r²SCAN gives Ni2V2O7 (space group C2/c) (remark: not the ground state) an average of the 5 shortest interatomic distances from the Ni site of 1.982 Å.